MACE-MPA-0 (machine-learned potential) run on IrV₅ [Cmmm, No. 65] finished: lowest ω_opt(Γ) (< 0 if imaginary) = 142.5 cm-1
DFT (PBEsol) run on CdZn3Se4 [R3m] finished: lowest ω_opt(Γ) (< 0 if imaginary) = 33.04 cm-1